First-principles data

Formula  Space group  measured  Method  Result
Cu2Ga3Sc3  Cmcm  -  r2SCAN  absorptive part of the interband relative permittivity at 0.5 eV 60; absorptive part of the interband relative permittivity at 0.75 eV 56; absorptive part of the interband relative permittivity at 1 eV 44; absorptive part of the interband relative permittivity at 1.25 eV 30; absorptive part of the interband relative permittivity at 1.5 eV 21; absorptive part of the interband relative permittivity at 2 eV 13
W3Al2Si4  C2  -  r2SCAN  density of states at the Fermi level 0.37 per eV per atom
SnGe2S6  C2/c  -  r2SCAN+rVV10 shifted to the HSE06 gap  direct optical absorption onset E_onset at 1 μm⁻¹ 2.92 eV; computed E_onset − Eg 0.10 eV; direct optical absorption onset E_onset at 10 μm⁻¹ 3.24 eV; direct optical absorption coefficient α at λ = 589 nm 0.00 per μm; ideal solar cell efficiency for a 0.5 μm thick absorber with direct absorption only 5.4 %
iron(III) arsenate  P6422  FeAsO4 (monoclinic, P21/c): density 4.32 g/cm³ (single crystal, specific gravity)  r2SCAN+U  E_above_hull 71 meV/atom; ρ_calc 3.01 g cm⁻³
CoIn3La3Sn2  P-62m  -  r2SCAN  formation energy from the elements -0.65 eV/atom
NSc2Zn  Cmcm  -  r2SCAN  EFG Vzz (Zn) 6.90 ×10²¹ V/m²; EFG asymmetry parameter η at the Zn site 0.00; Zn NQCC (absolute value) 20.4 MHz; highest ν_NQR(Zn) 6.11 MHz; EFG Vzz (N) 0.44 ×10²¹ V/m²; EFG asymmetry parameter η at the N site 0.27
Ag2Al5La  Immm  -  r2SCAN  nearest-neighbour bond length d(Ag–Al) 2.54 Å; nearest-neighbour bond length d(La–Ag) 3.29 Å
Br6CdU  C2/m  -  r2SCAN+rVV10  U magnetic moment 1.95 Bohr magnetons
CuF6Te  P-1  -  r2SCAN  average electron effective mass 1.30 m_e
Ge2LiPr  Pnma  -  r2SCAN  absorptive part of the interband relative permittivity at 0.5 eV 18; absorptive part of the interband relative permittivity at 0.75 eV 20; absorptive part of the interband relative permittivity at 1 eV 21; absorptive part of the interband relative permittivity at 1.25 eV 17; absorptive part of the interband relative permittivity at 1.5 eV 18; absorptive part of the interband relative permittivity at 2 eV 17
Am2Br5  P21/m  -  HSE06  computed bandgap 0.00 eV
Pd2GaBi  Pmmn  -  r2SCAN  real part ε1 of the complex permittivity for 633 nm light -9.3; imaginary dielectric function ε2(633 nm) 18
C9H13N3O4  P-1  -  r2SCAN+rVV10  average Bader volume per C atom 7.7 Å3; average Bader volume per H atom 4.8 Å3; average Bader volume per O atom 16.8 Å3; average Bader volume per N atom 14.8 Å3
Ba3Sn  P63/m  -  r2SCAN  elastic tensor component C11 13.9 GPa; elastic tensor component C12 5.3 GPa; elastic tensor component C13 14.1 GPa; elastic tensor component C33 32.6 GPa; elastic tensor component C44 14.4 GPa
B2CsH8Na  R-3m  -  r2SCAN  volume 12.1 Å³ per atom
C3Hf2In3Zr4  C2/c  -  r2SCAN  DOS(EF) (with SOC) 0.25 per eV per atom